DFT results

Ca3YMg2C6P4 in P3m1 by DFT-r2SCAN -> ΔEf -0.8 eV per atom
NaCa2Ga2N2F in I4/mmm, #139 by DFT-r2SCAN -> ΔEf -1.3 eV per atom
Ag3Ru4Te8SBr in P21, #4 by r²SCAN+rVV10 -> ΔEf -0.3 eV per atom
InSb2Se in C2/m, #12 by rev-vdW-DF2 -> ΔEf -0.2 eV per atom
LiSr3CeMgCd4As7 in R3m, #160 by DFT-PBEsol -> ΔEf -0.8 eV per atom
θ-TaN in P-6m2 by DFT-r2SCAN -> ΔEf -1.3 eV per atom [expt.: TaN (hexagonal): formation enthalpy -251 kJ/mol (298 K)]
Ni3GaGe2 in P6/mmm by DFT-r2SCAN -> ΔEf -0.3 eV per atom
scandium tantalum nitride (Sc3TaN4) in Pm-3m, #221 by DFT-r2SCAN -> ΔEf -2.0 eV per atom
cobalt osmium germanide (Co2OsGe4) in I41/a, #88 by DFT-r2SCAN -> ΔEf 0.0 eV per atom
ordered Ge0.5Si0.5O2 in P2/c, #13 by DFT-r2SCAN -> ΔEf -2.3 eV per atom
MnNiAl4 intermetallic in P1, #1, spin-unpolarized by DFT-r2SCAN -> ΔEf -0.2 eV per atom
K4AgTe3 in I4/mcm by r²SCAN+rVV10 -> ΔEf -1.0 eV per atom